Calculations on Rh on Mo's site in free-standing monolayer 2H-MoTe2 with rev-vdW-DF2 (remark: not checked against measurements) yield a formation energy when neutral (from fcc Rh and bcc Mo) of 1.25 eV.